{"formula": "Si32C16O48H32 supercell representing OSG (SiCOH) with one CH2 bridge per three oxygen bridges", "case": "reaction Si-C + CH3OH → Si-OCH3 + H-C of one molecule with one Si-C bond, for one 1.86 Å Si–C bond selected for low transition-state energy, attacked Si coordinated by 3 O and 1 C, leaving C by 2 H and 2 Si, at 108°, 111° and 114° to the breaking bond", "xc": "transition-state theory on r²SCAN+rVV10", "remark": "not checked against measurements; the glass is a bond-switching model; no tunnelling or back reaction", "log10 of the prefactor in s⁻¹ (including the zero-point term, 900 °C)": 13.1}